DFT results

r²SCAN run on Ti2ZrLuP2 in No. 107, biaxially strained by +0.75% in the (001) plane (remark: without LO-TO splitting) finished: highest-frequency Γ mode without LO–TO splitting = 347 cm⁻¹
GGA-PBEsol run on RuFePd2Sr2Ge4 in No. 21 finished: average distance between Fe and its 4 nearest neighbours = 2.396 Å